{"formula": "La4GeAsI2", "sg": "P2/m", "xc": "r2SCAN+rVV10", "resistivity–mean free path product along the worst axis [×10⁻¹⁶ Ω m²]": 67.3}
{"formula": "TiVGeC", "sg": "P-3m1", "xc": "r²SCAN", "Ti 3d projected DOS at the Fermi level (states/eV per Ti atom)": 0.44, "V 3d projected DOS at the Fermi level (states/eV per V atom)": 0.72, "Ge 4s projected DOS at the Fermi level (states/eV per Ge atom)": 0.015, "Ge 4p projected DOS at the Fermi level (states/eV per Ge atom)": 0.17, "C 2p projected DOS at the Fermi level (states/eV per C atom)": 0.045}
{"formula": "ScTi2Pd3", "sg": "Cmmm", "xc": "r²SCAN", "enthalpy of formation [eV atom⁻¹]": -0.6}
{"formula": "Ba2Ir4Sn5", "sg": "Cmcm", "xc": "r²SCAN", "principal EFG component V_zz at the Ba site [×10²¹ V/m²]": 11.8, "Ba-site field-gradient asymmetry parameter": 0.20, "modulus of the barium nuclear quadrupole coupling e²Qq/h [MHz]": 67.2, "highest nuclear quadrupole resonance frequency of barium [MHz]": 33.8}
{"formula": "SrPdSb3", "sg": "Pbcm", "xc": "r2SCAN+rVV10", "modulus of the palladium nuclear quadrupole coupling e²Qq/h [MHz]": 48.5, "highest nuclear quadrupole resonance frequency of palladium [MHz]": 13.5}
{"formula": "Ba8Mg2Au", "sg": "C2/m", "xc": "r²SCAN", "elastic stiffness constant C46 [GPa]": 1.4}
{"formula": "C10H18O4", "sg": "P21/c", "xc": "r2SCAN with spin–orbit coupling", "energy separation of the spin-split valence bands [meV]": 0.00, "valence-band spin-splitting coefficient α [eV Å]": 0.00, "conduction band spin-splitting energy [meV]": 0.00, "conduction band spin splitting parameter α_c [eV Å]": 0.00}
{"formula": "Zr3Zn", "sg": "Pm-3n", "xc": "r²SCAN", "elastic stiffness constant C11 [GPa]": 191, "elastic stiffness constant C12 [GPa]": 53.8, "elastic stiffness constant C44 [GPa]": 46.5}
{"formula": "LiInZrBr6", "sg": "P-31c", "xc": "r2SCAN+rVV10", "Zr-site field-gradient asymmetry parameter": 0.00, "modulus of the zirconium nuclear quadrupole coupling e²Qq/h [MHz]": 2.02, "highest nuclear quadrupole resonance frequency of zirconium [MHz]": 0.605, "principal EFG component V_zz at the Br site [×10²¹ V/m²]": 13.8, "Br-site field-gradient asymmetry parameter": 0.41, "modulus of the bromine nuclear quadrupole coupling e²Qq/h [MHz]": 103}
{"formula": "TaPd6Zn", "sg": "P4/mmm", "xc": "r²SCAN", "shear modulus [GPa]": 76.1, "Young's modulus (Y) [GPa]": 202, "transverse contraction ratio": 0.32, "ρ [g/cm^3]": 12.3, "K [GPa]": 191, "universal anisotropy index (5G_V/G_R + K_V/K_R − 6)": 0.76}
{"formula": "Cr4Ni5Rh4", "sg": "I4/m", "xc": "r²SCAN", "magnetization M [Bohr magnetons per atom]": 0.0}
{"formula": "Eu(CO3)F", "sg": "C2", "xc": "r²SCAN", "mean atoms-in-molecules (AIM) basin volume for Eu [Å^3]": 14.6, "mean atoms-in-molecules (AIM) basin volume for C [Å^3]": 2.9, "mean atoms-in-molecules (AIM) basin volume for O [Å^3]": 13.1, "mean atoms-in-molecules (AIM) basin volume for F [Å^3]": 12.2}
{"formula": "TbHg3", "sg": "P63/mmc", "xc": "r²SCAN", "optical reflectivity R at 450 nm [%]": 58, "optical reflectivity R at 550 nm [%]": 63, "optical reflectivity R at 633 nm [%]": 71, "optical reflectivity R at 650 nm [%]": 72}
{"formula": "BaRh(BO3)2", "sg": "R-3", "xc": "r²SCAN", "n-type DOS effective mass [m_e]": 2.9, "CB effective density of states at room temperature [per cm³]": 1.2e+20, "energy offset of the next same-spin conduction band [eV]": 1.92, "effective mass of holes [m_e]": 3.4, "valence band DOS mass [m_e]": 5.3, "N_v at room temperature [per cm³]": 3.1e+20}
{"formula": "NbMnAu2", "sg": "P4/mmm", "xc": "r²SCAN", "bulk elastic modulus [GPa]": 151}
{"formula": "YbPo", "sg": "Fm-3m", "xc": "r2SCAN+rVV10", "position of the reflectivity dip [nm]": 660, "R_min at the reflectivity dip [%]": 21}
{"formula": "Tl2LaPuSe4", "sg": "P2/m", "xc": "r2SCAN+rVV10", "magnetization M [Bohr magnetons per atom]": 0.0}
{"formula": "K3SmTb2O6", "sg": "C2/m", "xc": "r²SCAN", "energy separation between the two highest valence bands [eV]": 0.00}
{"formula": "Cu4As", "sg": "I4/m", "xc": "r²SCAN", "mean atoms-in-molecules (AIM) charge on Cu [e]": 0.10, "mean atoms-in-molecules (AIM) charge on As [e]": -0.41}
{"formula": "K3CeP2S8", "sg": "P21/c", "xc": "r2SCAN+rVV10", "magnetization M [Bohr magnetons per atom]": 0.1}
{"formula": "KLaTiS4", "sg": "P21/m", "xc": "r2SCAN+rVV10", "volume per atom [A^3/atom]": 27}
{"formula": "Pu2Br8F", "sg": "C2/m", "xc": "r2SCAN+rVV10", "Pu magnetic moment [Bohr magnetons]": 3.68}
{"formula": "Sr2IrZn2", "sg": "C2/m", "xc": "r²SCAN", "bulk elastic modulus [GPa]": 43}
{"formula": "La3Ir2Sn4", "sg": "C2/m", "xc": "r²SCAN", "average interband dielectric loss factor ε″ over the 800–2500 nm band": 28}
{"formula": "Li2(BH4)(NH2)", "sg": "R-3", "xc": "r²SCAN", "shear modulus [GPa]": 8.4, "Young's modulus (Y) [GPa]": 21.4, "transverse contraction ratio": 0.27, "ρ [g/cm^3]": 0.84, "K [GPa]": 14.1, "universal anisotropy index (5G_V/G_R + K_V/K_R − 6)": 0.70}
{"formula": "Rb2USe2Br2", "sg": "I4/mmm", "xc": "HSE06", "calculated minimum direct band gap [eV]": 1.95}
{"formula": "bcc dysprosium", "xc": "r²SCAN", "bare Drude plasma energy [eV]": 4.73, "lowest volume plasmon energy E_p [eV]": 5.81, "solar absorptance at zero transmittance [%]": 45, "daylight transmission at 10 nm thickness [%]": 32, "average interband dielectric loss factor ε″ over the 800–2500 nm band": 13}
{"formula": "HfRuI6", "sg": "P-31m", "xc": "r2SCAN+rVV10 shifted to the HSE06 gap", "calculated absorption onset energy minus bandgap [eV]": 0.43, "photon energy at which the direct absorption coefficient reaches 10 μm⁻¹ [eV]": 2.89, "linear absorption coefficient (direct transitions, 589 nm) [per μm]": 0.00, "ideal PCE at 0.5 μm absorber thickness (direct transitions only) [%]": 7.0}
{"formula": "CdVO3Cl", "sg": "Pnma", "xc": "r²SCAN", "bulk elastic modulus [GPa]": 48}
{"formula": "Co3Ru", "sg": "P-6m2", "xc": "r²SCAN", "shear modulus [GPa]": 112, "Young's modulus (Y) [GPa]": 292, "transverse contraction ratio": 0.30, "ρ [g/cm^3]": 9.97, "K [GPa]": 241, "universal anisotropy index (5G_V/G_R + K_V/K_R − 6)": 0.14}
{"formula": "LaRh2GeBi", "sg": "P4/nmm", "xc": "r²SCAN", "mean atoms-in-molecules (AIM) charge on La [e]": 1.56, "mean atoms-in-molecules (AIM) charge on Rh [e]": -0.75, "mean atoms-in-molecules (AIM) charge on Ge [e]": -0.03, "mean atoms-in-molecules (AIM) charge on Bi [e]": -0.04}
{"formula": "Cu5AlSi2", "sg": "Pbam", "xc": "r²SCAN", "plasma frequency [eV]": 6.64, "rms band velocity at the Fermi level [×10⁵ m/s]": 8.98, "product of resistivity and mean free path [×10⁻¹⁶ Ω m²]": 10.5, "lowest Drude plasma frequency [eV]": 6.52, "highest plasma frequency ω_p in any direction [eV]": 6.72, "ρλ product along the best axis [×10⁻¹⁶ Ω m²]": 10.2}